DD-PBE0 on HSE06 geometries gives interstitial Ti (Ti<sub>i</sub>) in 4H-carborundum (4H polytype, charge 0, spin 1, about Cs symmetry, nucleus: Si with 4 C at 1.87 to 1.98 Å and 1 Ti at 2.40 Å, 2.4 Å from the atom with the most spin) (remark: the ground state is unsure) a Voronoi atomic spin population ρ of 0.046 electrons.
HSE06 predicts that Sn replacing Si next to B replacing Si (Sn<sub>Si</sub>–B<sub>Si</sub>) in low quartz (silicon(IV) oxide) (charge 0, spin 1/2, about C1 symmetry, nucleus: Si with 4 O at 1.60 to 1.62 Å, 3.44 Å from the atom with the most spin) has a Voronoi atomic spin population ρ of 0.000 electrons.
HSE06 predicts that interstitial O next to a substitutional S atom (O<sub>i</sub>–S<sub>Si</sub>) in elemental silicon-I (charge +1, spin 1/2, about C1 symmetry, nucleus: Si with 4 Si at 2.35 to 2.36 Å, 3.64 Å from the atom with the most spin) has a Voronoi atomic spin population ρ of 0.031 electrons, a site-projected net spin of s character (PAW sphere) of 0.004 electrons, an atomic p spin population ρ<sub>p</sub> (PAW sphere) of 0.006 electrons and a d-projected spin magnetization within the atom's PAW sphere of 0.002 electrons.
r2SCAN on HSE06 geometries predicts that F replacing O (F<sub>O</sub>) in orthorhombic HfO<sub>2</sub> (hafnium dioxide) [Pca2<sub>1</sub>, No. 29] (charge 0, spin 1/2, on the O site with 3 Hf at a mean 2.10 Å, about C1 symmetry, nucleus: Hf with 7 O at 2.03 to 2.27 Å, 5.77 Å from the atom with the most spin) (remark: this charge is never the stable one; the electron may be partly the host's own) has a Voronoi atomic spin population ρ of 0.004 electrons.